When Zr2Al (space group No. 140) ((111) surface orientation, in-plane transport direction orthogonal to [10-1], no grain boundaries, purely diffuse surface scattering) is calculated with r2SCAN + a Boltzmann size-effect model (remark: not checked against measurements; its bulk resistivity comes from a calculation that missed its lab check), the square-wire resistivity at 295 K and 5 nm linewidth is 78.8 μΩ cm, the square-wire resistivity at 295 K and 10 nm linewidth is 62.9 μΩ cm and the square-wire resistivity at 295 K and 20 nm linewidth is 55.5 μΩ cm.
We ran harmonic transition-state theory on rev-vdW-DF2 on the Rh(CH2CHCH2)(CH2CCH2)* → Rh(CH2CHCH2)* + CH2CCH2* reaction on silicon-terminated MnP-type RhSi(011) (axes b < a < c) (remark: this method missed its lab check on barriers) and found that its log₁₀ of the forward rate constant k_f (s⁻¹) at 200 °C is 3.4, its log₁₀ of the forward rate constant k_f (s⁻¹) at 300 °C is 5.1, its log₁₀ of the forward rate constant k_f (s⁻¹) at 400 °C is 6.3 and its 300 °C reverse rate constant per site at unit coverages, log10(k/s⁻¹) is 5.0.
When clean RuAl(110) with adsorbed O3 (coverage 1.00 per nm², reacted: split into 3 × O (on Al and Ru), 2 O-O bonds opened) is calculated with r2SCAN+rVV10, the nonlocal dispersion contribution to the adsorption energy is -0.25 eV.
We ran ωB97M-V//ωB97X-D3(BJ) on gaseous Ti(NEt2)2 (name: bis(diethylamido)titanium) (remark: not checked against measurements; spin-contaminated) and found that its vertical electron affinity is 0.22 eV.
We ran r2SCAN+rVV10 on a free-standing (100) film of 6 cation layers cut from polar orthorhombic (Pca21) ZrO2 (polar axis c, at +1.5% biaxial strain, bare) (remark: not checked against measurements; it may have no barrier to the lower form; only metastable) and found that its γ_surf (mean of both faces, relative to the equally strained crystal) is 1.74 J/m2, its total energy minus that of the strain-free bulk P21/c structure is 535.6 meV per cation, its energy relative to the most stable structure found for this film is 36 meV per cation and its magnitude of the vacuum-level step across the film is 0.00 eV.
When PtF4* on Si-terminated PtSi(011) (setting with b < a < c) is calculated with rev-vdW-DF2, the shortest bond from adsorbate Pt to surface Pt is 2.81 Å, the shortest F-Si distance (adsorbate F, surface Si) is 1.70 Å and the maximum Pt-F bond length within the adsorbate is 2.20 Å.
When w-ZnO:Cd with Cd at 25% of cation sites ((0001) layer biaxially strained by +2%, one Zn36Cd12O48 quasirandom cell, no configurational averaging) is calculated with LDA (remark: the same calculation in HSE06 missed its lab check), the calculated energy band gap (counting any defect levels) is 0.40 eV.
We ran PBEsol on HSE06 geometries on a defect pair of a nitrogen-site vacancy and aluminum incorporated on the silicon sublattice in beta-trisilicon tetranitride (charge +1, spin 1/2, on the N site with 3 Si at a mean 1.73 Å, about Cs symmetry, nucleus: N with 3 Si at 1.69 to 1.76 Å, 1.69 Å from the atom with the most spin, mean of 2 alike, the higher in isotropic coupling's size of 2 such) (remark: this charge is never the stable one) and found that its isotropic ¹⁴N hfcc is 4.91 MHz, its axial part b of the ¹⁴N hyperfine interaction (A∥ = a_iso + 2b) is 1.61 MHz, its ¹⁴N nuclear quadrupole coupling constant is -2.08 MHz and its Voronoi spin population of the atom is 0.031 electrons.
When a C atom (bonded to 2 N, and to Si of the surface) of intact adsorbed 1,3-dimethylimidazol-2-ylidene on Si(100)-(2×1), with one Cl on each dimer atom (coverage 0.85 per nm²) is calculated with r2SCAN on r2SCAN+rVV10 geometries (remark: a bond of the surface opens; less sure, as electrons probably drifted into a level that the hole pulls down), the Bader charge of C with the core hole (hole charge included) is -0.36 e and the number of electrons gained by the adsorbate on core-hole formation from Bader analysis, which overestimates the charge transfer is 0.31.
When the asymmetric (2 -3 5)/(-1 0 -1) boundary between MnP-type NiSi grains misoriented by 104° with carbon in interstitial boundary sites (site at rank 2 of 147 in descending stability according to a machine-learned interatomic potential, solute atoms per area 0.79 nm⁻²) is calculated with r²SCAN (remark: may depend on the cell's size), the shortest C–Si interatomic distance is 1.84 Å, the QTAIM (Bader) atomic charge of the C solute is -2.28 e and the atomic volume of the C solute (Voronoi) is 8.9 Å3.
When 2-atom Ir cluster on the Al(111) surface (most stable structure found, including reactions with the surface) is calculated with RPBE (remark: the same calculation in r2SCAN+rVV10 missed its lab check; it reacts with the surface, and a lower structure may well be missing), the binding energy per atom relative to isolated adatoms (positive = bound) is 0.28 eV, the E_f/atom, referenced to the bulk metal is 0.01 eV and the cohesive energy per atom of the adsorbed cluster, including its bonding to the surface, vs. free atoms (positive = bound) is 6.52 eV.
When CO neutral loss (RuCl(CO)⁻ → RuCl⁻, gas phase) is calculated with ωB97M-V//ωB97X-D3(BJ) (remark: not checked against measurements), the dissociation energy at 0 K is 2.72 eV.
We ran HSE06 on r2SCAN geometries on an O atom (bonded to 2 Ga and 1 Zn at 1.86 to 1.99 Å) in a-InGaZnO (In:Ga:Zn = 2:1:2) (defect-free quenched configuration #1) (remark: such values missed their lab check; a learned potential made the glass; the sign means little, as η is near 1) and found that its ¹⁷O quadrupolar coupling constant C_Q is 4.12 MHz.
When Zn-Zr co-doped wurtzite Al0.75Sc0.25N with 4.17% Zn and 4.17% Zr on the cation sites (relaxed lattice parameters and positions (zero stress), one Al32Sc12Zr2Zn2N48 SQS, no configurational averaging) is calculated with r2SCAN+rVV10 (remark: the same calculation in HSE06 missed its lab check), the calculated energy band gap (counting any defect levels) is 3.08 eV.
We ran RPBE//rev-vdW-DF2 on (CH3)3CNH2* → (CH3)3CNH* + H* on the Si-terminated tetragonal MoSi2(112) surface and found that its energy barrier for the surface reaction from the adsorbed initial state is 1.08 eV and its apparent activation energy relative to the gas-phase reactant is 0.53 eV.
We ran rev-vdW-DF2//r2SCAN+rVV10 on the reaction Ni(acnac)* + Hacnac(g) → Ni(acnac)2* + H* (on O) (acnac = 4-iminopent-2-en-2-olate) at a top Ni atom (originally bonded to 5 O) on bare NiO(100) (1.38 nm² cell) (remark: not checked against measurements; its electronic state is in doubt) and found that its reaction energy of ligand uptake is -1.69 eV.
We ran ωB97X-D3(BJ) on the reactant complex of the gas-phase abstraction Ir(EtCp)(cod) + H → Ir(cyclo[C(CH2CH2)CHCHCHCH])(cod) + H2 (doublet; cod: 1,5-cyclooctadiene) and found that its S − S(separated reactants) at 298 K and 1 bar is -64.9 J/(mol K), its net charge of the first reactant fragment from Hirshfeld population analysis is -0.02 e and its sum of atomic spin populations over the first reactant is 0.03.
When a surface O atom (bonded to H, and to C of the adsorbate; 0.2 Å below the adsorbate-free surface's top heavy atom) beside reacted CF2 (turned into CH2F2O (with H2O from the slab, with no bond to the surface)) on amorphous Al2O3 with 7.2 OH per nm² (coverage 0.90 per nm²) is calculated with HSE06 ΔSCF on r2SCAN+rVV10 geometries (remark: its lab check passed, but had no case like this; one small patch, and a learned potential made the glass; the surface is metastable, as it has a lower form; other products may be lower), the O 1s binding energy (referenced to the vacuum level of the adsorbate-free surface, calibrated to one measured line) is 540.59 eV and the O 1s chemical shift referenced to the substrate's own O 1s line is 4.60 eV.
We ran rev-vdW-DF2 on SiF4* on Co/Si-terminated CoSi(100) (remark: this method missed its lab check) and found that its adsorption energy, with more negative values meaning stronger binding is -0.23 eV and its formation energy w.r.t. HF(g) + SiH4(g) + H2(g) is -5.38 eV.
When an isolated Ru⁰–Pb⁰ atom pair (minimum-energy electronic state among those found) is calculated with scalar-relativistic r2SCAN, the HOMO eigenvalue at an interatomic distance of 0.4 Å is -4.08 eV, the HOMO eigenvalue at an interatomic distance of 0.45 Å is -4.07 eV, the HOMO eigenvalue at an interatomic distance of 0.5 Å is -5.31 eV, the HOMO eigenvalue at an interatomic distance of 0.6 Å is -4.57 eV, the HOMO eigenvalue at an interatomic distance of 0.7 Å is -4.80 eV and the HOMO eigenvalue at an interatomic distance of 0.8 Å is -4.91 eV.
We ran LDA on HfO2:(Ta,N) in the polar Pca2₁ phase, 3.12% cation-site Ta and 1.56% anion-site N (zero external stress, one special quasi-random Hf31TaO63N cell, domain-wall-free switching with interchange of the spacer and polar layers) (remark: not checked against measurements) and found that its ΔE between final and initial polarization states, E_final − E_initial, with dopants kept on their original sites is 5.5 meV per formula unit and its ½ΔP on switching, c-axis component is 57.4 μC cm⁻².
We ran transition-state theory on RPBE//r2SCAN+rVV10 on the reaction Zn (adatom) + Ga (top layer) → Zn (top layer) + Ga (adatom) (an adatom's exchange into the top layer) on clean GaSb(110) (1.58 nm² cell) (remark: not checked against measurements) and found that its decadic logarithm of the kinetic constant for passing over the barrier, k in s⁻¹, at 400 °C is 6.6, its decadic logarithm of the kinetic constant for passing over the barrier, k in s⁻¹, at 550 °C is 7.7 and its decadic logarithm of the kinetic constant for passing over the barrier, k in s⁻¹, at 700 °C is 8.5.
When an O atom (bonded to 4 Al at 1.80 to 2.08 Å; 4.2 Å from the defect's centre; 4.2 Å into the amorphous Al2O3 from the interface) at an O vacancy (charge +2; 3.3 Å into the amorphous Al2O3 from the interface) in a stack of Al2O3/In0.5Ga0.5As(001) with the substrate ending in a cation plane is calculated with r2SCAN ΔSCF on HSE06 geometries (remark: atoms' shifts narrowly missed their lab check; one small model of the interface; the alloy is an ordered stand-in), the change in the same atom's O 1s binding energy on introducing the defect is 1.51 eV.
When a surface O atom (bonded to 4 Mg, and to Si of the adsorbate; 0.3 Å above the adsorbate-free surface's top heavy atom) beside reacted trisilylamine (rearranged) on MgO(100) (clean surface) (surface coverage 0.71 nm⁻²) is calculated with r2SCAN on r2SCAN+rVV10 geometries (remark: other products may be lower), the ground-state QTAIM charge of O is -1.69 e and the Bader charge of O with the core hole (hole charge included) is -0.98 e.
When the reactant complex of the gas-phase silylation ScBr3 + Si2H6 → Sc(SiH3)Br2 + SiH3Br (singlet) is calculated with ωB97X-D3(BJ), the silicon–bromine distance for the bond that the reaction forms is 3.57 Å and the Mayer bond order of the Si–Br bond formed in the reaction is 0.03.
When HfCl4 adsorbed on a full inhibitor layer of acetylacetone (enol) (bound by Hacac + OH* → C5H7O2* + H2O; 2.8 per nm²) on Cu2O(100) with a bridging OH density of 5.6 nm⁻², as a model of the native oxide on Cu (surface cell area 1.43 nm²) is calculated with transition-state theory on optB88-vdW//r2SCAN+rVV10 (remark: not checked against measurements; with estimated vibrations), the log10 of the molecular desorption rate constant in s⁻¹ at 150 °C is 12.4.
We ran r2SCAN-D4/SMD//B3LYP-D4 with 12 explicit outer waters on the conversion of [SbF2(OH)(H2O)2] to [SbF3(H2O)2] in water with uptake of HF and release of H2O (remark: not checked against measurements, and ωB97M-V/SMD's mean absolute error on binding constants is 1.8 log units; a structure keeps a stray imaginary mode) and found that its logarithm of the equilibrium constant (log_10 K) at 25 °C is 2.7.
When gaseous InCl(NEt2) (name: chloro(diethylamido)indium) is calculated with ωB97M-V//ωB97X-D3(BJ), the In(5s) character of the hole left by vertical ionisation is 45 %, the Cl(3p) character of the hole left by vertical ionisation is 25 %, the In(5p) character of the hole left by vertical ionisation is 14 %, the N(2p) character of the hole left by vertical ionisation is 8 % and the hole-orbital RMS radius (vertical ionisation) is 2.2 Å.
We ran r2SCAN-D4//ωB97X-D3(BJ) on the gas-phase dissociation SbH2(OMe) → SbH(OMe) + H (remark: not checked against measurements) and found that its D_0 is 2.66 eV.
We ran rev-vdW-DF2 on B-niobia (remark: not checked against measurements; has imaginary modes) and found that its harmonic formation enthalpy at 298 K relative to solid Nb and gaseous O2 at 1 bar is -2.786 eV per atom.
We ran HSE06 (relaxed in HSE06) on one N atom replacing one O atom in amorphous Ga-Zn oxide (Ga:Zn atomic ratio 1:1) (on a threefold O site with Ga (1.80, 1.83 Å) and Zn (1.95 Å) neighbors in the defect-free host, Fermi energy at the conduction band edge, with respect to ½N2 and ½O2) (remark: a learned potential made the glass; not checked against measurements, and a related check on crystals missed; one site in one model) and found that its E_f (q = +1) is 5.98 eV, its E_f (q = 0) is 4.60 eV and its E_f (q = -1) is 3.79 eV.
When the initial uptake of trichloro(cyclopentadienyl)hafnium after the inhibitor bis(dimethylamino)dimethylsilane (100 Pa; a full layer wherever it stays) on clean Ru(0001) compared with amorphous HfO2 with an OH density of 6.7 nm⁻² (P_prec = 10 Pa) is calculated with transition-state theory on rev-vdW-DF2//r2SCAN+rVV10 (no better than guessing on published processes) (remark: this method missed its lab check on sticking probabilities; first steps on ideal surfaces, not a film's selectivity; one patch of a glass that a learned potential made; this approach missed its lab check on selectivity; uptake on HfO2 is rough; uptake on Ru(0001) may be too high), the log10 of the Ru(0001)/HfO2 uptake rate ratio at 150 °C is -0.2, the log10 of the Ru(0001)/HfO2 uptake rate ratio at 250 °C is -0.6 and the log10 of the Ru(0001)/HfO2 uptake rate ratio at 350 °C is -0.9.